First-principles data

compound & symmetry & method & energy of formation [eV/atom] \\
\hline
Cs5RbZnCoO5 & Cm & r2SCAN+U+rVV10 & -1.4 \\